{"compound": "dehydrated a-SiO2 surface carrying free OH groups (1.4 per nm²) alongside strained, exposed Si atoms", "system": "C atom (bonded to 3 H and Hf) of intact adsorbed HfCp2Me2, adsorbed at an areal density of 0.69/nm²", "method": "r2SCAN on r2SCAN+rVV10 geometries", "remark": "one small patch, and a learned potential made the glass; the surface is metastable, as it has a lower form; partly dissociated, with a bond stretched by over 18%; at best metastable, as a reacted form is lower", "C Bader charge (ground state) [e]": -0.51, "Bader charge on core-ionised C, counting the hole's positive charge [e]": -1.23, "extra electrons in the adsorbate's Bader volumes with the core hole relative to the ground state (overestimate of charge transfer)": 0.08}
{"compound": "hydroxylated monoclinic HfO2(001), with 7.6 bridging OH per nm²", "system": "C atom (in C9H17N2Zr; bonded to 3 H, N and Zr) of the adsorbed product of the step O-H* + ZrCp(NMe2)3 → O-Zr(C5H5)(NMe2)2* + HNMe2, coverage 0.95 per nm²", "method": "r2SCAN on r2SCAN+rVV10 geometries", "remark": "the product may have lower forms", "C Bader charge (ground state) [e]": 0.32, "Bader charge on core-ionised C, counting the hole's positive charge [e]": -0.74, "extra electrons in the adsorbate's Bader volumes with the core hole relative to the ground state (overestimate of charge transfer)": 0.18}
{"compound": "pristine Al(111)", "system": "C atom (in CH3Al; bonded to 3 H and Al) of the adsorbed product of the step AlMe2* → AlMe* + Me* (earlier: AlMe3 monomer dissociates at its bond to Me), adsorbed at an areal density of 0.91/nm²", "method": "r2SCAN on r2SCAN+rVV10 geometries", "remark": "the product may have lower forms", "C Bader charge (ground state) [e]": -0.79, "Bader charge on core-ionised C, counting the hole's positive charge [e]": -1.36, "extra electrons in the adsorbate's Bader volumes with the core hole relative to the ground state (overestimate of charge transfer)": 1.20}
{"compound": "bare Si(100), with buckled dimers (p(2×2))", "system": "C atom (bonded to 3 H and C; one of 9 alike) of intact adsorbed Ta(NtBu)(NEt2)3, coverage 0.42 per nm²", "method": "r2SCAN on r2SCAN+rVV10 geometries", "remark": "at best metastable, as a reacted form is lower", "C Bader charge (ground state) [e]": -0.03, "Bader charge on core-ionised C, counting the hole's positive charge [e]": -1.10, "extra electrons in the adsorbate's Bader volumes with the core hole relative to the ground state (overestimate of charge transfer)": 0.20, "spread of the C 1s initial-state shifts across like atoms (highest minus lowest) [eV]": 0.31}
{"compound": "bare Ru(0001)", "system": "C atom (bonded to 3 H and N; one of 3 alike) of intact adsorbed AlH3(NMe3), coverage 0.99 per nm²", "method": "r2SCAN on r2SCAN+rVV10 geometries", "remark": "the hole is probably overscreened in this small cell; a charge-transfer final state, so the main line may lie higher", "Bader charge on core-ionised C, counting the hole's positive charge [e]": -0.83, "extra electrons in the adsorbate's Bader volumes with the core hole relative to the ground state (overestimate of charge transfer)": 0.56}
{"compound": "pristine W(110)", "system": "C atom (bonded to H and 2 C; one of 2 alike) of intact adsorbed MgCp2, adsorbed at an areal density of 0.88/nm²", "method": "r2SCAN on r2SCAN+rVV10 geometries", "remark": "partly dissociated, with a bond stretched by over 18%", "C Bader charge (ground state) [e]": -0.04, "Bader charge on core-ionised C, counting the hole's positive charge [e]": -1.22, "extra electrons in the adsorbate's Bader volumes with the core hole relative to the ground state (overestimate of charge transfer)": 0.79}
{"compound": "hydroxylated α-Al2O3 (0001) facet with bridge-bonded OH at a surface concentration of 15.3/nm²", "system": "C atom (in a molecule with no bond to the surface; bonded to H and 2 C; one of 4 alike) of intact adsorbed benzotriazole, adsorbed at an areal density of 0.73/nm²", "method": "r2SCAN on r2SCAN+rVV10 geometries", "C Bader charge (ground state) [e]": 0.06, "Bader charge on core-ionised C, counting the hole's positive charge [e]": -1.24, "extra electrons in the adsorbate's Bader volumes with the core hole relative to the ground state (overestimate of charge transfer)": 0.08, "spread of the C 1s initial-state shifts across like atoms (highest minus lowest) [eV]": 0.19}
{"compound": "clean 4H-SiC(11-20) surface", "system": "C atom (in CH3; bonded to 3 H, and to Si of the surface) of reacted SiMe3Cl (split into C2H6ClSi (on C and Si) and CH3 (on Si)), adsorbed at an areal density of 0.93/nm²", "method": "r2SCAN on r2SCAN+rVV10 geometries", "remark": "other products may be lower", "C Bader charge (ground state) [e]": -0.73, "Bader charge on core-ionised C, counting the hole's positive charge [e]": -1.46, "extra electrons in the adsorbate's Bader volumes with the core hole relative to the ground state (overestimate of charge transfer)": 0.24}